LDA predicts that Mo₂Ti₃C₂N₃ [No. 160] (P = 16 GPa) has an electronic DOS in a window of about ±0.2 eV centered on the Fermi energy of 0.410 states/eV per atom.

HSE06 predicts that Sn₂AgNi₄Sb [No. 139] (lattice parameters set to Ni₄InSn₂Sb values) (remark: doubtful: the k-mesh, or the interpolation on it, may be too coarse) has an electronic DOS in a window of about ±0.2 eV centered on the Fermi energy of 0.452 states/eV per atom.

r2SCAN+rVV10 gives tin ditelluride [No. 166] an electronic DOS in a window of about ±0.2 eV centered on the Fermi energy of 0.377 states/eV per atom and an energy relative to the pyrite phase of -41.92 meV/atom.

PBEsol predicts that VTiO₄ [No. 119] (-0.75% (001) biaxial strain) has an electronic DOS in a window of about ±0.2 eV centered on the Fermi energy of 0.519 states/eV per atom, a spin polarisation in the vicinity of the Fermi level of 89.92 %, a largest local spin magnetic moment μ_spin of 0.915 Bohr magnetons, an E_strain of 1.180 meV/atom and a mean in-plane stress σ_∥ (positive = tensile) of -2.103 GPa.